We ran PW91 on tetragonal ordered Ca<sub>2</sub>TiSi<sub>0.5</sub>Ge<sub>0.5</sub>O<sub>6</sub> (I4/mmm) (remark: doubtful: it includes the strain energy of another functional's geometry) and found that its alloy formation enthalpy from the P4/mmm parent compounds Ca<sub>2</sub>TiSiO<sub>6</sub> and Ca<sub>2</sub>TiGeO<sub>6</sub> is -1.905 meV atom⁻¹.